First-principles data

Within r2SCAN+D4, Si substituting for Ga in In5GaP2As4 [P3m1] (1 in 4) (remark: doubtful: the moment doesn't fit the electron count, so bands are partly filled on this k-mesh) is found to have a total spin magnetic moment of the cell of 0.556 μB and a highest spin moment of any atom of 0.097 μB. Within GGA-PBEsol, the Nb_{Ni} defect in tetrataenite (NiFe) (1/16 substitution) (remark: doubtful) is found to have a total spin magnetic moment of the cell of 47.58 μB. Within r²SCAN, the Sn_{Ga} defect in orthorhombic Ga2TaSbO8 [Cmmm, #65] (1/8 substitution) (remark: doubtful: the moment doesn't fit the electron count, so bands are partly filled on this k-mesh) is found to have a total spin magnetic moment of the cell of 0.556 μB and a highest spin moment of any atom of 0.057 μB. The Cl_{Se} defect in trigonal Fr3TeSe [P3, #143] (1/6 substitution) was studied in TM (remark: doubtful), where its total spin magnetic moment of the cell equals 0.281 μB and its highest spin moment of any atom equals 0.043 μB. Within BEEF-vdW, a neutral As vacancy in CaGa2As2O7 [R32] (36-atom cell) is found to have a total spin magnetic moment of the cell of 1 μB and a highest spin moment of any atom of 0.536 μB. The neutral V_{Bi} defect in tetragonal Ga2SbBi [P-4m2, #115] (32 atoms per supercell) was studied in sX-LDA (remark: doubtful), where its total spin magnetic moment of the cell equals 1 μB. Within PBEsol+SOC, the Ta_{As} defect in rhombohedral As2Te3 (1/14 substitution) (remark: doubtful: the moment doesn't fit the electron count, so bands are partly filled on this k-mesh) is found to have a total spin magnetic moment of the cell of 1.343 μB, a highest spin moment of any atom of 0.496 μB and a magnitude of the largest atomic orbital magnetic moment of 0.104 μB. Within r2SCAN+D4, the As_{S} defect (site 2 of 3) in orthorhombic NaAlP2S6 [Fdd2, #43] (1/24 substitution) is found to have a total spin magnetic moment of the cell of 1 μB and a highest spin moment of any atom of 0.360 μB. Within DD-r2SCANH, Be substituting for Li in LiB6C [Amm2] (1 in 8) (remark: doubtful) is found to have a total spin magnetic moment of the cell of 0.500 μB and a highest spin moment of any atom of 0.078 μB. Within GGA-PBEsol, the Si_{B} defect in monoclinic HZn2BO4 [P2_1, #4] (25% Si substitution) is found to have a total spin magnetic moment of the cell of 1 μB and a highest spin moment of any atom of 0.107 μB. Within rVV10, As substituting for Se in GaPSe4 [P-42c] (1 in 32) is found to have a total spin magnetic moment of the cell of 1 μB and a highest spin moment of any atom of 0.143 μB. Within PBEsol+D3(BJ), the Ag_{Mg} defect (site 1 of 2) in rhombohedral Mg2Cd3S5 [R3m, #160] (1/8 substitution) (remark: doubtful: the moment doesn't fit the electron count, so bands are partly filled on this k-mesh) is found to have a total spin magnetic moment of the cell of 0.558 μB and a highest spin moment of any atom of 0.111 μB. Within DD-RSH-CAM, the Ti_{As} defect (3-fold site) in monoclinic As2Se3 [C2/m, #12] (1/12 substitution) is found to have a total spin magnetic moment of the cell of 1 μB and a highest spin moment of any atom of 0.886 μB. Within r²SCAN, the Co_{Rh} defect in hexagonal WRh3 [P6_3/mmc, #194] (1/18 substitution) (remark: doubtful) is found to have a total spin magnetic moment of the cell of 2.443 μB and a highest spin moment of any atom of 1.659 μB. The S_{O} defect in cubic Ba2IrZnO6 [Fm-3m, #225] (16.7% S substitution) was studied in r²SCAN (remark: not the ground state), where its total spin magnetic moment of the cell equals 3 μB and its highest spin moment of any atom equals 1.148 μB. Vanadium on the Mo site in 2H-MoSe2 (12.5% V substitution) was studied in mBEEF (remark: doubtful: the moment doesn't fit the electron count, so bands are partly filled on this k-mesh), where its total spin magnetic moment of the cell equals 0.812 μB and its highest spin moment of any atom equals 0.710 μB. Nb substituting for La in delafossite LaCuO2 [R-3m] (1 in 8) was studied in r²SCAN (remark: doubtful: the moment doesn't fit the electron count, so bands are partly filled on this k-mesh), where its total spin magnetic moment of the cell equals 0.937 μB and its highest spin moment of any atom equals 0.645 μB. Within r²SCAN, the Ti_{Ca} defect in cubic CaSiO3 perovskite (1/8 substitution) is found to have a total spin magnetic moment of the cell of 2 μB and a highest spin moment of any atom of 1.705 μB. The I_{Se} defect in rhombohedral KAcSeTe [R3m, #160] (1/7 substitution) was studied in SOGGA11 (remark: doubtful), where its total spin magnetic moment of the cell equals 0.001 μB and its highest spin moment of any atom equals 0.000 μB. The neutral Bi_{i} defect in trigonal NaGeBiTe3 [P3m1, #156] (24 atoms per supercell) was studied in BLYP (remark: doubtful), where its total spin magnetic moment of the cell equals 0.001 μB and its highest spin moment of any atom equals 0.000 μB. Within TM, the neutral Vac_{H} defect in rhombohedral VTe2H [R3m, #160] (28 atoms per supercell) is found to have a total spin magnetic moment of the cell of 1 μB and a highest spin moment of any atom of 0.337 μB. Within DFT-LDA, the Fe_{Ge} defect (6-fold site) in post-titanite CaGe2O5 (1/8 substitution) is found to have a total spin magnetic moment of the cell of 2 μB and a highest spin moment of any atom of 1.663 μB. The Mn_{V} defect in α-V2O5 (1/8 substitution) was studied in r²SCAN, where its total spin magnetic moment of the cell equals 2 μB. The Mg_{Au} defect in tetragonal Ra2AuInO4 [P4/mmm, #123] (1/4 substitution) was studied in GGA-PBEsol (remark: doubtful: the moment doesn't fit the electron count, so bands are partly filled on this k-mesh), where its total spin magnetic moment of the cell equals 0.856 μB and its highest spin moment of any atom equals 0.044 μB.